According to r²SCAN+rVV10 with HSE06 band edges, a tellurium-on-cadmium antisite (Te(Cd)) in zincblende cadmium telluride (space group #216) (in the growth that favours it most) has a defect formation energy at mid-gap of 1.46 eV.
According to r²SCAN with HSE06 band edges, the scandium vacancy (V(Sc)) in strontium scandate (space group #62) (site 4c at 0.07 0.25 0.39) (remark: further charges may be stable) has a full width at half maximum of the emission band at 300 K for electron capture at charge -2 of 0.64 eV.
At the r²SCAN with HSE06 band edges level, N on O's site in MgSeO3 (space group Pnma) (site 4c at 0.07 0.25 0.82) shows a full width at half maximum of the emission band at 300 K for electron capture at charge 0 of 0.61 eV.
According to r2SCAN, the Sr2Rh (110) surface (space group #225) (outermost layer a half layer of Sr2Rh, subsurface Sr2Rh) has a surface energy per unit area of 0.55 J m-2.